DFT results

Ga2InN3 (Imm2, No. 44), at 5 GPa by HSE06 → theoretical energy band gap 2.05 eV
AlF6LiRb2 (P-3m1, No. 164), -3% biaxial strain in the (11-20) plane, other dimensions held by PET-MAD-S 1.6 (machine-learned potential) → lowest Γ-point phonon frequency excluding acoustic modes (imaginary reported as negative) 70.15 cm^-1
Sc5Co4Ni (P4/mmm) by r²SCAN → formation enthalpy -0.37 eV/atom
Ag3Hf2TiZr6 (Cmmm, No. 65), +3% biaxial strain in the (001) plane by r²SCAN+SOC → DOS near EF (about ±0.4 eV) 0.870 states/eV per atom